DFT results

diffusion Monte Carlo predicts that PbB4O7 [Pmn21] (on the r2SCAN structure) has an energy required to separate the solid into free neutral atoms of 6.40 eV atom⁻¹.

r2SCAN+rVV10, corrected for spin-orbit coupling predicts that Bi2O2Se [I4/mmm] has a computed energy gap of 0.60 eV.